monoclinic hafnium oxide (P21/c, No. 14), pair made of Cu in an interstitial position and a substitutional Ca impurity at the Hf site, in its lowest form at each charge | HSE (remark: the supercell may bias an open shell's anisotropy; not checked against measurements) | lowest principal value of the elastic dipole (positive if it expands the crystal) (charge 0): 8.3 eV | middle principal value of the elastic dipole (positive if it expands the crystal) (charge 0): 14.8 eV | highest principal value of the elastic dipole (positive if it expands the crystal) (charge 0): 21.4 eV